Simulation summary

Calculations on the vanadium interstitial in diamond cubic silicon (Fd-3m) (charge +1, spin 2, about D2d symmetry, nucleus: V with 10 Si at 2.47 to 2.75 Å, part of the defect and with the most spin) with hybrid DFT (HSE06) (remark: transition-metal guests' couplings missed their lab check; the ground state is unsure; the orbital term is left out, and may be large) yield an isotropic ⁵¹V hyperfine coupling constant of -56.7 MHz and a b(⁵¹V) (A∥ = a + 2b) of -12.9 MHz.
Calculations on vanadium (V, which isn't a vacancy) on Si's site in alpha-quartz SiO2 (P3221) (charge -1, spin 1, about C2 symmetry, nucleus: V with 4 O at 1.86 Å, part of the defect and with the most spin) with r2SCAN on HSE06 geometries (remark: transition-metal guests' couplings missed their lab check; the orbital term is left out, and may be large) yield an isotropic ⁵¹V hyperfine coupling constant of -95.5 MHz and a b(⁵¹V) (A∥ = a + 2b) of 1.10 MHz.